First-principles data

* TiF (R-3m, No. 166): r2SCAN+U+rVV10 shortest interlayer contact distance d_min 2.86 angstrom
* AsP5 (Cm, No. 8): r2SCAN+rVV10 shortest interlayer contact distance d_min 3.56 angstrom
* TiS5 (Cmcm): r2SCAN+rVV10 shortest interlayer contact distance d_min 3.70 angstrom
* HfVS4 (C2/m): r2SCAN+rVV10 shortest interlayer contact distance d_min 3.48 angstrom
* LiC5H3O4N2·H2O (P1): r2SCAN+rVV10 shortest interlayer contact distance d_min 1.70 angstrom